Crystal	System	Method	Remark	Result
(001)-(2×1) surface of Si₀.₅Ge₀.₅ strained to silicon (−2.0%), hydrogen-terminated away from the reaction site	reaction SiH2Cl2(g) → SiH2Cl* + Cl* (dissociative adsorption; SiH2Cl goes to the Ge atom and Cl to the Si atom) at the two atoms of one dimer (bare Si and bare Ge), surface cell area 2.36 nm²	transition-state theory on rev-vdW-DF2//r²SCAN+rVV10	r2SCAN+rVV10 missed its lab check on barriers; a barrierless path may exist; one random arrangement of the alloy	log10 of the rate of crossing the barrier in s⁻¹ (from the gas at 1 Torr, per free site, 400 °C) 1.4; log10 of the rate of crossing the barrier in s⁻¹ (from the gas at 1 Torr, per free site, 600 °C) 1.4; log10 of the rate of crossing the barrier in s⁻¹ (from the gas at 1 Torr, per free site, 800 °C) 1.4; log10 of the rate of crossing the barrier in s⁻¹ (from the gas at 1 Torr, per free site, 1000 °C) 1.5; log10 of the rate constant of crossing the barrier in s⁻¹ (from the adsorbed state, 400 °C) 9.9; log10 of the rate constant of crossing the barrier in s⁻¹ (from the adsorbed state, 600 °C) 10.3
otherwise H-covered Si(001)-2×1 with rebonded SB steps	reaction GeH3CH3(g) → GeH2CH3* + H* (dissociative adsorption) at two neighbouring rebonded atoms at a step's foot (bare Si and bare Si), 4.73 nm² cell	transition-state theory on r²SCAN+rVV10	this method missed its lab check on barriers	log10 of the rate of crossing the barrier in s⁻¹ (from the gas at 1 Torr, per free site, 400 °C) 3.7; log10 of the rate of crossing the barrier in s⁻¹ (from the gas at 1 Torr, per free site, 600 °C) 3.4; log10 of the rate of crossing the barrier in s⁻¹ (from the gas at 1 Torr, per free site, 800 °C) 3.2; log10 of the rate of crossing the barrier in s⁻¹ (from the gas at 1 Torr, per free site, 1000 °C) 3.1; log10 of the rate constant of crossing the barrier in s⁻¹ (from the adsorbed state, 400 °C) 11.8; log10 of the rate constant of crossing the barrier in s⁻¹ (from the adsorbed state, 600 °C) 11.9
α-cristobalite SiO₂(101) with 4.9 Q3 silanols (single Si-OH) per nm²	reaction O-AlMe2* + NH3 → O-AlMe(NH2)* + CH4 (co-reactant's ligand exchange; following O-H* + AlMe3 → O-AlMe2* + CH4; the grafted Al is bonded to one O and one OH of the surface), surface cell area 1.63 nm²	transition-state theory on rev-vdW-DF2//r²SCAN+rVV10	r2SCAN+rVV10 missed its lab check on barriers	log10 of the rate of crossing the barrier in s⁻¹ (from the gas at 1 Torr, per free site, 300 °C) 3.5; log10 of the rate of crossing the barrier in s⁻¹ (from the gas at 1 Torr, per free site, 400 °C) 3.3; log10 of the rate constant of crossing the barrier in s⁻¹ (from the adsorbed state, 100 °C) 1.5; log10 of the rate constant of crossing the barrier in s⁻¹ (from the adsorbed state, 200 °C) 3.6; log10 of the rate constant of crossing the barrier in s⁻¹ (from the adsorbed state, 300 °C) 5.0; log10 of the rate constant of crossing the barrier in s⁻¹ (from the adsorbed state, 400 °C) 5.9
H-covered Si₀.₇₅Ge₀.₂₅(001)-(2×1) under −1.0% epitaxial strain, commensurate with Si	reaction SiCl2(g) + H* → SiHCl2* (insertion in a surface bond) at a surface Si atom, surface cell area 2.36 nm²	transition-state theory on r²SCAN+rVV10	not checked against measurements; one random arrangement of the alloy	log10 of the rate of crossing the barrier in s⁻¹ (from the gas at 1 Torr, per free site, 400 °C) 1.3; log10 of the rate of crossing the barrier in s⁻¹ (from the gas at 1 Torr, per free site, 600 °C) 1.4; log10 of the rate of crossing the barrier in s⁻¹ (from the gas at 1 Torr, per free site, 800 °C) 1.5; log10 of the rate of crossing the barrier in s⁻¹ (from the gas at 1 Torr, per free site, 1000 °C) 1.6; log10 of the rate constant of crossing the barrier in s⁻¹ (from the adsorbed state, 400 °C) 8.1; log10 of the rate constant of crossing the barrier in s⁻¹ (from the adsorbed state, 600 °C) 9.0
4H-SiC(0001̄) with single-bilayer steps and hydrogen passivation everywhere but the reaction site	reaction PH3(g) → PH2* + H* (dissociative adsorption; PH2 goes to the Si atom and H to the C atom) at an atom of a step's edge and a top atom bonded to it (bare Si and bare C), surface cell area 2.62 nm²	transition-state theory on ωB97M-V//r²SCAN+rVV10	r2SCAN+rVV10 missed its lab check on barriers	log10 of the rate of crossing the barrier in s⁻¹ (from the gas at 1 Torr, per free site, 1100 °C) 2.8; log10 of the rate of crossing the barrier in s⁻¹ (from the gas at 1 Torr, per free site, 1350 °C) 2.9; log10 of the rate of crossing the barrier in s⁻¹ (from the gas at 1 Torr, per free site, 1600 °C) 3.0; log10 of the rate constant of crossing the barrier in s⁻¹ (from the adsorbed state, 1100 °C) 10.7; log10 of the rate constant of crossing the barrier in s⁻¹ (from the adsorbed state, 1350 °C) 11.1; log10 of the rate constant of crossing the barrier in s⁻¹ (from the adsorbed state, 1600 °C) 11.4
chlorinated monoclinic HfO2(-111), with 9.2 Cl per nm²	ligand transfer Cl* + HCOOH → HCOO* + HCl, which hands HCOO to a top Hf atom (originally bonded to 4 O and 3 Cl), 1.31 nm² cell	transition-state theory on r²SCAN+rVV10	this method missed its lab check on barriers; a lower path may exist; includes the strain of a crowded layer	log10 of the rate of crossing the barrier in s⁻¹ (from the gas at 1 Torr, per free site, 150 °C) -7.2; log10 of the rate of crossing the barrier in s⁻¹ (from the gas at 1 Torr, per free site, 250 °C) -5.6; log10 of the rate of crossing the barrier in s⁻¹ (from the gas at 1 Torr, per free site, 350 °C) -4.6; log10 of the rate constant of crossing the barrier in s⁻¹ (from the adsorbed state, 150 °C) -0.4; log10 of the rate constant of crossing the barrier in s⁻¹ (from the adsorbed state, 250 °C) 2.2; log10 of the rate constant of crossing the barrier in s⁻¹ (from the adsorbed state, 350 °C) 3.9
β-Si₃N₄(0001) surface with 6.0 NH₂ groups and 6.0 NH groups per nm²	etch step (*N)2(*NH)Si(OH) + HCOOH(g) → (*N)(*NH)Si(OCHO)(OH) + *NH (HCOOH breaking the Si-N back bond (to *N)), 1.50 nm² supercell	transition-state theory on RPBE//r²SCAN+rVV10	r2SCAN+rVV10 missed its lab check on barriers; a higher saddle may lie on the way	log10 of the rate of crossing the barrier in s⁻¹ (from the gas at 1 Torr, per free site, 25 °C) -33.0; log10 of the rate of crossing the barrier in s⁻¹ (from the gas at 1 Torr, per free site, 250 °C) -18.5; log10 of the rate of crossing the barrier in s⁻¹ (from the gas at 1 Torr, per free site, 600 °C) -10.6; log10 of the rate constant of crossing the barrier in s⁻¹ (from the adsorbed state, 25 °C) -23.2
(2×1)-reconstructed Ge(100) surface with each dimer atom capped by a single H	etch step (*Ge)2(*GeH)GeH + NH3(g) → (*Ge)2GeH(NH2) + *GeH2 (NH3 breaking the Ge-Ge dimer bond), 1.28 nm² supercell	transition-state theory on HSE06-D3(BJ)//r²SCAN+rVV10 with a ωB97M-V cluster correction	r2SCAN+rVV10 missed its lab check on barriers	log10 of the rate of crossing the barrier in s⁻¹ (from the gas at 1 Torr, per free site, 25 °C) -13.9; log10 of the rate of crossing the barrier in s⁻¹ (from the gas at 1 Torr, per free site, 250 °C) -6.5; log10 of the rate of crossing the barrier in s⁻¹ (from the gas at 1 Torr, per free site, 600 °C) -2.4; log10 of the rate constant of crossing the barrier in s⁻¹ (from the adsorbed state, 25 °C) -8.1; log10 of the rate constant of crossing the barrier in s⁻¹ (from the adsorbed state, 250 °C) 0.4